Calculated properties

Compound & System & Theory & Remark & Result \\
\hline
amorphous In-Ga-Zn oxide (In:Ga:Zn = 1:3:2) & O atom (bonded to 1 Ga and 3 Zn; 3.45 Å from the defect) at an O vacancy (charge +2; the missing O was bonded to 2 Ga and 1 Zn; nearest metals Ga at 2.0 Å, Zn at 2.2 Å, Ga at 2.2 Å, Ga at 2.9 Å and Ga at 2.9 Å) & LAK on r2SCAN geometries & such values missed their lab check; a learned potential made the glass & C_Q (e²qQ/h) of ¹⁷O 4.33 MHz \\
amorphous mixed oxide of indium, gallium and zinc in the atomic proportions 4:1:1 & O atom (bonded to 3 In and 1 Zn; 2.87 Å from the defect) at an O vacancy holding one H (charge -1; as H on metal; the missing O was bonded to 2 In, 1 Ga and 1 Zn; nearest metals Zn at 2.0 Å, In at 2.2 Å, In at 2.3 Å, Ga at 2.5 Å and Ga at 3.3 Å) & r2SCAN meta-GGA & such values missed their lab check; a learned potential made the glass; it may ionize in a larger cell; metals trap two of the electrons, and in HSE06 such forms are almost never as stable as charge +1 & C_Q (e²qQ/h) of ¹⁷O 3.83 MHz; electric-field-gradient (EFG) asymmetry η 0.43 \\